Crystal, Space group, Case, Functional, Remark, Result, lab value
La2InTe, "R-3m, No. 166", -, WC, -, density of states within about 0.2 eV of the Fermi level 0.608 states/eV per atom; mean Fermi velocity 3.809 10⁵ m/s, -
Ga2TaSbO8, "Cmmm, No. 65", pressurized to 3 GPa, hybrid DFT (HSE06), -, longest distance from Ga to its first shell of neighbours 2.008 Å; change in volume -1.392 %, -
Ti2MnCdC, I4/mmm, on the lattice of Sc2MnCdC, PBEsol+SOC, -, "density of states within about 0.4 eV of the Fermi level 1.096 states/eV per atom; largest spin moment on one atom 2.642 μB; largest orbital moment on one atom, in size 0.013 μB", -
CaPtInSn, Cmc21, at 2 GPa, PET-MAD-S 1.6 (machine-learned potential), -, volume 22.1 Å³/atom, -
UWB4, "Cmmm, No. 65", +3% isotropic strain within the (001) plane, BLYP, doubtful, largest spin moment on one atom 0.737 μB, -
ordered SnS0.75Te0.25, "Amm2, No. 38", +0.8% isotropic strain within the (100) plane, SevenNet-0 (machine-learned potential), -, "energy relative to the unstrained cell 0.617 meV/atom; mean in-plane stress, positive in tension 0.432 GPa", -
CaAgPb2, "P4/nmm, No. 129", -, DFT (r2SCAN), -, volume 26.6 Å³/atom, -
cinnabar-type HgSe, -, pressurized to 0.5 GPa, hybrid DFT (HSE06), -, calculated band gap 1.37 eV, HgSe (F-43m) at ambient pressure: band gap = 0.0 eV (zero-gap material)